Simulation summary

Compound & Symmetry & Method & Debye temperature Θ$_D$ from the average sound velocity [K] \\
\hline
Ba$_5$Zn$_3$Cd$_3$ & P$\bar{6}$m2 & PET-OMat-S (machine-learned potential) & 118.2 \\
Ba$_2$CaGa$_2$P$_4$ & C2/m & PET-OMat-S+D3(BJ) (machine-learned potential) & 292.3 \\
Y$_3$GaSe$_6$ & Cmc2$_1$ & MACE-MPA-0 (machine-learned potential) & 237.2 \\
Sr2P2O7 & C2/m & DFT (PBEsol) & 364.7 \\
Hg$_4$Ag$_4$Pd & I4/mmm & MACE-MPA-0 (machine-learned potential) & 123.4 \\
LaLu$_5$N$_6$ & C2/m & PET-MAD-S 1.6 (machine-learned potential) & 473.2 \\
CuAgIn$_4$Sb$_2$Se$_4$ & C222 & PET-MAD-S 1.6 (machine-learned potential) & 186.6 \\
Ra4Mg4SbP3H4 & P3m1 & PET-MAD-S 1.6 (machine-learned potential) & 215.3 \\
Y$_4$Sb$_3$Te & Cmmm & PET-OMat-S (machine-learned potential) & 253.1 \\
MoIr$_6$Ga & P4/mmm & HSE06 hybrid DFT & 434.8 \\
Cu5PdIn2SnSb & Pm & MACE-MPA-0 (machine-learned potential) & 168.2 \\
BaMgAsH & P3m1 & DFT (PBEsol) & 295.1 \\
Y6AsSb5 & C2/m & DFT (PBEsol) & 277.7 \\
Y$_4$InS$_3$ & I4/mmm & HSE06 hybrid DFT & 360.9 \\
Nb$_2$VC$_2$ & C2/m & DFT (PBEsol) & 635.5 \\
Co$_2$Pt$_4$Ni$_3$ & C2/m & EAM (force field) & 274.9 \\
Sr$_2$CaIr & Pnma & DFT (PBEsol) & 190.9 \\
CsSrCaO$_6$I & R3 & DFT (PBEsol) & 309.9 \\
Pd$_4$Pt$_2$Ge$_3$ & Amm2 & PET-OMat-S (machine-learned potential) & 230.1 \\
Ca$_3$Pt$_2$Au & Cmmm & DFT (PBEsol) & 222.6 \\
Cs$_2$MgMnF$_6$ & P4/mmm & DFT (PBEsol) & 357.9 \\
CoVS$_3$ & P2$_1$/m & DFT (PBEsol) & 490.5 \\
Cs$_2$AuCdO & P2$_1$/m & DFT (PBEsol) & 86.39 \\
Ba4N2HBr & R-3m & DFT (PBEsol) & 216.0 \\